Relaxed structures from a DFT study of an uncharged 180° domain wall in an NbOI2-type monolayer of NbOClBr (Cl above, Br below)

They can include metastable forms, forms that only their symmetry keeps from distorting, and reference structures, such as a clean host or a free molecule. Many lattices were held, and may come from another functional.

A free-standing sheet (4 Br, 4 Cl, 4 Nb and 4 O atoms), relaxed in r2SCAN+rVV10:
16
Lattice="3.8671 0 0 0 13.6942 0 0 0 19" pbc="T T F"
Br 0.049 0 7.47
Br 0.049 6.847 7.47
Br 3.857 3.424 7.763
Br 0.109 10.271 7.763
Nb 0.145 1.481 9.577
O 1.969 1.519 9.581
O 1.969 5.328 9.581
Nb 0.145 5.366 9.577
Nb 3.821 8.328 9.577
O 1.996 8.366 9.581
O 1.996 12.175 9.581
Nb 3.821 12.213 9.577
Cl 3.86 3.424 11.212
Cl 0.106 10.271 11.212
Cl 0.049 0 11.531
Cl 0.049 6.847 11.531

A free-standing sheet (8 Br, 8 Cl, 8 Nb and 8 O atoms), relaxed in r2SCAN+rVV10:
32
Lattice="3.8671 0 0 0 27.3883 0 0 0 19" pbc="T T F"
Br 0.049 0 7.471
Br 0.022 6.847 7.473
Br 0.049 13.694 7.471
Br 0.077 20.541 7.473
Br 3.856 3.423 7.762
Br 3.856 10.272 7.762
Br 0.109 17.117 7.762
Br 0.109 23.966 7.762
Nb 0.145 1.481 9.578
O 1.969 1.519 9.581
O 1.966 5.313 9.581
Nb 0.146 5.365 9.577
Nb 0.146 8.33 9.577
O 1.966 8.381 9.581
Nb 0.145 12.213 9.578
O 1.969 12.175 9.581
O 1.996 15.213 9.581
Nb 3.821 15.175 9.578
O 1.999 19.007 9.581
Nb 3.82 19.059 9.577
Nb 3.82 22.024 9.577
O 1.999 22.075 9.581
O 1.996 25.869 9.581
Nb 3.821 25.907 9.578
Cl 3.86 3.422 11.215
Cl 3.86 10.272 11.215
Cl 0.105 17.117 11.215
Cl 0.105 23.966 11.215
Cl 0.049 0 11.531
Cl 0.012 6.847 11.526
Cl 0.049 13.694 11.531
Cl 0.086 20.541 11.526

A free-standing sheet (8 Br, 8 Cl, 8 Nb and 8 O atoms), relaxed in r2SCAN+rVV10:
32
Lattice="3.8671 0 0 0 27.3883 0 0 0 19" pbc="T T F"
Br 0.023 0 7.474
Br 0.023 6.847 7.474
Br 0.023 13.694 7.474
Br 0.023 20.541 7.474
Br 3.859 3.424 7.76
Br 3.859 10.271 7.76
Br 3.859 17.118 7.76
Br 3.859 23.965 7.76
Nb 0.149 1.483 9.578
O 1.969 1.534 9.581
O 1.969 5.313 9.581
Nb 0.149 5.364 9.578
Nb 0.149 8.33 9.578
O 1.969 8.381 9.581
Nb 0.149 12.211 9.578
O 1.969 12.16 9.581
Nb 0.149 15.177 9.578
O 1.969 15.228 9.581
O 1.969 19.007 9.581
Nb 0.149 19.058 9.578
Nb 0.149 22.024 9.578
O 1.969 22.075 9.581
Nb 0.149 25.905 9.578
O 1.969 25.854 9.581
Cl 3.863 3.424 11.217
Cl 3.863 10.271 11.217
Cl 3.863 17.118 11.217
Cl 3.863 23.965 11.217
Cl 0.014 0 11.526
Cl 0.014 6.847 11.526
Cl 0.014 13.694 11.526
Cl 0.014 20.541 11.526

A free-standing sheet (8 Br, 8 Cl, 8 Nb and 8 O atoms), relaxed in r2SCAN+rVV10:
32
Lattice="3.8671 0 0 0 27.3883 0 0 0 19" pbc="T T F"
Br 0.018 0 7.474
Br 0.08 6.847 7.474
Br 0.08 13.694 7.474
Br 0.018 20.541 7.474
Br 0.049 3.424 7.759
Br 0.047 10.271 7.76
Br 0.049 17.118 7.759
Br 0.052 23.965 7.76
O 1.943 1.534 9.581
Nb 3.764 1.483 9.578
O 2.023 5.313 9.581
Nb 0.201 5.364 9.578
Nb 0.205 8.33 9.578
O 2.025 8.381 9.581
Nb 0.205 12.212 9.578
O 2.025 12.16 9.581
Nb 0.201 15.177 9.578
O 2.023 15.228 9.581
O 1.943 19.007 9.581
Nb 3.764 19.058 9.578
Nb 3.761 22.024 9.578
O 1.94 22.075 9.581
O 1.94 25.855 9.581
Nb 3.761 25.906 9.578
Cl 0.049 3.424 11.217
Cl 0.052 10.271 11.217
Cl 0.049 17.118 11.217
Cl 0.046 23.965 11.217
Cl 0.028 0 11.526
Cl 0.07 6.847 11.526
Cl 0.07 13.694 11.526
Cl 0.028 20.541 11.526

A free-standing sheet (4 Br, 4 Cl, 4 Nb and 4 O atoms), relaxed in PBEsol:
16
Lattice="3.8656 0 0 0 13.63 0 0 0 19" pbc="T T F"
Br 0.049 0 7.49
Br 0.049 6.815 7.49
Br 3.857 3.408 7.776
Br 0.107 10.223 7.776
Nb 0.145 1.48 9.577
O 1.974 1.518 9.578
Nb 0.145 5.335 9.577
O 1.974 5.297 9.578
O 1.989 8.333 9.578
Nb 3.819 8.295 9.577
O 1.989 12.112 9.578
Nb 3.819 12.15 9.577
Cl 3.86 3.408 11.198
Cl 0.104 10.223 11.198
Cl 0.049 0 11.511
Cl 0.049 6.815 11.511

A free-standing sheet (8 Br, 8 Cl, 8 Nb and 8 O atoms), relaxed in PBEsol:
32
Lattice="3.8656 0 0 0 27.2601 0 0 0 19" pbc="T T F"
Br 0.049 0 7.491
Br 0.025 6.815 7.493
Br 0.049 13.63 7.491
Br 0.073 20.445 7.493
Br 3.856 3.406 7.774
Br 3.856 10.224 7.774
Br 0.108 17.036 7.774
Br 0.108 23.854 7.774
Nb 0.145 1.48 9.578
O 1.974 1.518 9.578
Nb 0.147 5.333 9.577
O 1.973 5.281 9.577
Nb 0.147 8.297 9.577
O 1.973 8.349 9.577
Nb 0.145 12.15 9.578
O 1.974 12.112 9.578
O 1.99 15.148 9.578
Nb 3.819 15.11 9.578
O 1.991 18.911 9.577
Nb 3.817 18.963 9.577
Nb 3.817 21.927 9.577
O 1.991 21.979 9.577
O 1.99 25.742 9.578
Nb 3.819 25.78 9.578
Cl 3.861 3.406 11.201
Cl 3.861 10.224 11.201
Cl 0.103 17.037 11.201
Cl 0.103 23.854 11.201
Cl 0.049 0 11.511
Cl 0.016 6.815 11.506
Cl 0.049 13.63 11.511
Cl 0.082 20.445 11.506

A free-standing sheet (8 Br, 8 Cl, 8 Nb and 8 O atoms), relaxed in PBEsol:
32
Lattice="3.8656 0 0 0 27.2601 0 0 0 19" pbc="T T F"
Br 0.024 0 7.493
Br 0.024 6.815 7.493
Br 0.024 13.63 7.493
Br 0.024 20.445 7.493
Br 3.855 3.408 7.772
Br 3.855 10.223 7.772
Br 3.855 17.038 7.772
Br 3.855 23.853 7.772
Nb 0.146 1.482 9.577
O 1.972 1.534 9.577
Nb 0.146 5.333 9.577
O 1.972 5.281 9.577
Nb 0.146 8.297 9.577
O 1.972 8.349 9.577
Nb 0.146 12.148 9.577
O 1.972 12.096 9.577
Nb 0.146 15.112 9.577
O 1.972 15.164 9.577
O 1.972 18.911 9.577
Nb 0.146 18.963 9.577
Nb 0.146 21.927 9.577
O 1.972 21.979 9.577
O 1.972 25.727 9.577
Nb 0.146 25.778 9.577
Cl 3.861 3.408 11.203
Cl 3.861 10.223 11.203
Cl 3.861 17.038 11.203
Cl 3.861 23.853 11.203
Cl 0.015 0 11.507
Cl 0.015 6.815 11.507
Cl 0.015 13.63 11.507
Cl 0.015 20.445 11.507

A free-standing sheet (8 Br, 8 Cl, 8 Nb and 8 O atoms), relaxed in PBEsol:
32
Lattice="3.8656 0 0 0 27.2601 0 0 0 19" pbc="T T F"
Br 0.021 0 7.493
Br 0.078 6.815 7.493
Br 0.078 13.63 7.493
Br 0.021 20.445 7.493
Br 0.049 3.408 7.772
Br 0.043 10.223 7.772
Br 0.049 17.038 7.772
Br 0.055 23.853 7.772
O 1.94 1.533 9.577
Nb 3.768 1.482 9.577
Nb 0.196 5.333 9.577
O 2.024 5.282 9.577
Nb 0.2 8.297 9.577
O 2.026 8.348 9.577
Nb 0.2 12.148 9.577
O 2.026 12.097 9.577
Nb 0.196 15.112 9.577
O 2.024 15.163 9.577
O 1.94 18.912 9.577
Nb 3.768 18.963 9.577
Nb 3.764 21.927 9.577
O 1.938 21.978 9.577
O 1.938 25.727 9.577
Nb 3.764 25.778 9.577
Cl 0.049 3.408 11.203
Cl 0.049 10.223 11.203
Cl 0.049 17.038 11.203
Cl 0.049 23.853 11.203
Cl 0.029 0 11.507
Cl 0.069 6.815 11.507
Cl 0.069 13.63 11.507
Cl 0.029 20.445 11.507

A free-standing sheet (2 Br, 2 Cl, 2 Nb and 2 O atoms), relaxed in LDA with the lattice free:
8
Lattice="3.8169 0 0 0 6.7545 0 0 0 19" pbc="T T F"
Br 0.037 0 7.486
Br 0.022 3.377 7.756
Nb 0.088 1.472 9.561
O 1.956 1.535 9.559
O 1.956 5.219 9.559
Nb 0.088 5.283 9.561
Cl 0.025 3.377 11.186
Cl 0.033 0 11.483

A free-standing sheet (2 Br, 2 Cl, 2 Nb and 2 O atoms), relaxed in LDA:
8
Lattice="3.8169 0 0 0 6.7545 0 0 0 19" pbc="T T F"
Br 0.037 0 7.534
Br 0.023 3.376 7.805
Nb 0.086 1.471 9.609
O 1.955 1.538 9.614
O 1.956 5.22 9.601
Nb 0.09 5.282 9.61
Cl 0.025 3.379 11.235
Cl 0.033 6.753 11.531

A free-standing sheet (4 Br, 4 Cl, 4 Nb and 4 O atoms), relaxed in LDA:
16
Lattice="3.8169 0 0 0 13.5089 0 0 0 19" pbc="T T F"
Br 0.049 0 7.501
Br 0.049 6.754 7.501
Br 0.033 3.377 7.771
Br 0.064 10.132 7.771
Nb 0.074 1.472 9.577
O 1.957 1.534 9.574
O 1.957 5.22 9.574
Nb 0.074 5.283 9.577
Nb 0.023 8.226 9.577
O 1.957 8.289 9.574
Nb 0.023 12.037 9.577
O 1.957 11.975 9.574
Cl 0.033 3.377 11.202
Cl 0.064 10.132 11.202
Cl 0.049 0 11.499
Cl 0.049 6.754 11.499

A free-standing sheet (8 Br, 8 Cl, 8 Nb and 8 O atoms), relaxed in LDA:
32
Lattice="3.8169 0 0 0 27.0178 0 0 0 19" pbc="T T F"
Br 0.049 0 7.501
Br 0.043 6.754 7.502
Br 0.049 13.509 7.501
Br 0.054 20.263 7.502
Br 0.03 3.377 7.771
Br 0.03 10.132 7.771
Br 0.067 16.886 7.771
Br 0.067 23.641 7.771
Nb 0.078 1.472 9.577
O 1.957 1.533 9.574
O 1.961 5.215 9.575
Nb 0.091 5.283 9.577
Nb 0.091 8.226 9.577
O 1.961 8.294 9.575
Nb 0.078 12.037 9.577
O 1.957 11.976 9.574
Nb 0.019 14.981 9.577
O 1.957 15.042 9.574
O 1.953 18.724 9.575
Nb 0.006 18.792 9.577
Nb 0.006 21.735 9.577
O 1.953 21.803 9.575
Nb 0.019 25.546 9.577
O 1.957 25.485 9.574
Cl 0.032 3.377 11.202
Cl 0.032 10.132 11.202
Cl 0.065 16.886 11.202
Cl 0.065 23.641 11.202
Cl 0.049 0 11.499
Cl 0.039 6.754 11.498
Cl 0.049 13.509 11.499
Cl 0.058 20.263 11.498

A free-standing sheet (8 Br, 8 Cl, 8 Nb and 8 O atoms), relaxed in LDA:
32
Lattice="3.8169 0 0 0 27.0178 0 0 0 19" pbc="T T F"
Br 0.037 0 7.502
Br 0.037 6.754 7.502
Br 0.037 13.509 7.502
Br 0.037 20.263 7.502
Br 0.022 3.377 7.772
Br 0.022 10.132 7.772
Br 0.022 16.886 7.772
Br 0.022 23.641 7.772
Nb 0.088 1.472 9.577
O 1.956 1.536 9.574
O 1.956 5.218 9.574
Nb 0.088 5.283 9.577
Nb 0.088 8.226 9.577
O 1.956 8.291 9.574
Nb 0.088 12.037 9.577
O 1.956 11.973 9.574
Nb 0.088 14.981 9.577
O 1.956 15.045 9.574
O 1.956 18.727 9.574
Nb 0.088 18.792 9.577
Nb 0.088 21.735 9.577
O 1.956 21.799 9.574
Nb 0.088 25.546 9.577
O 1.956 25.482 9.574
Cl 0.025 3.377 11.202
Cl 0.025 10.132 11.202
Cl 0.025 16.886 11.202
Cl 0.025 23.641 11.202
Cl 0.033 0 11.498
Cl 0.033 6.754 11.498
Cl 0.033 13.509 11.498
Cl 0.033 20.263 11.498

A free-standing sheet (8 Br, 8 Cl, 8 Nb and 8 O atoms), relaxed in LDA:
32
Lattice="3.8169 0 0 0 27.0178 0 0 0 19" pbc="T T F"
Br 0.039 0 7.502
Br 0.058 6.755 7.502
Br 0.058 13.509 7.502
Br 0.039 20.263 7.502
Br 0.049 3.377 7.771
Br 0.043 10.132 7.772
Br 0.049 16.886 7.771
Br 0.054 23.641 7.772
O 1.937 1.537 9.574
Nb 3.807 1.472 9.577
O 1.977 5.218 9.574
Nb 0.107 5.283 9.577
Nb 0.109 8.226 9.577
O 1.977 8.291 9.574
Nb 0.109 12.037 9.577
O 1.977 11.972 9.574
Nb 0.107 14.981 9.577
O 1.977 15.045 9.574
O 1.937 18.727 9.574
Nb 3.807 18.792 9.577
Nb 3.805 21.735 9.577
O 1.937 21.8 9.574
O 1.937 25.481 9.574
Nb 3.805 25.546 9.577
Cl 0.049 3.377 11.202
Cl 0.046 10.132 11.202
Cl 0.049 16.886 11.202
Cl 0.051 23.641 11.202
Cl 0.043 0 11.499
Cl 0.055 6.755 11.499
Cl 0.055 13.509 11.499
Cl 0.043 20.263 11.499
